Calculated properties

## CuAu-type CuInSe2, +2% biaxial strain in the (001) plane
r²SCAN results
ε_zz (z normal to the (001) plane): -2.646 %

## tetragonal MgLa2Ni2 (space group P4/mbm), +2% biaxial strain in the (001) plane
GGA-PBEsol results
ε_zz (z normal to the (001) plane): -2.309 %

## tetragonal Nd2BiO2 (space group I4/mmm), -1% biaxial strain in the (001) plane
GGA-PBEsol results
ε_zz (z normal to the (001) plane): 0.973 %

## tetragonal Fe2Si3 (space group P-4c2), +1.5% biaxial strain in the (001) plane
GGA-PBEsol results
ε_zz (z normal to the (001) plane): -1.061 %

## BaSr2Nb3O9 (space group P4/mmm), -0.75% biaxial strain in the (001) plane
GGA-PBEsol results
ε_zz (z normal to the (001) plane): 0.486 %

## tetragonal Sr2RuNbO6 (space group I4/m), -0.8% biaxial strain in the (001) plane
GGA-PBEsol results
ε_zz (z normal to the (001) plane): 0.577 %

## rhombohedral ordered Sb2Se0.5Te2.5 (space group R-3m), -1.5% biaxial strain in the (001) plane
PBE+D3(BJ) results
ε_zz (z normal to the (001) plane): 1.538 %

## tetragonal ordered In0.5Al0.5Sb (space group P-4m2), +0.5% biaxial strain in the (001) plane
GGA-PBEsol results
ε_zz (z normal to the (001) plane): -0.529 %

## tetragonal Na6AsPSe8 (space group P-4), -1.5% biaxial strain in the (001) plane
GGA-PBEsol results
ε_zz (z normal to the (001) plane): 1.374 %

## tetragonal AgGaSn (space group I4mm), -1% biaxial strain in the (001) plane
GGA-PBEsol results
ε_zz (z normal to the (001) plane): 1.050 %

## tetragonal ordered Mg0.25Zn0.75O (space group I-42m), +1.2% biaxial strain in the (001) plane
GGA-PBEsol results
ε_zz (z normal to the (001) plane): -1.920 %

## tetragonal SmRuSi (space group P4/nmm), +0.8% biaxial strain in the (001) plane
GGA-PBEsol results
ε_zz (z normal to the (001) plane): -0.731 %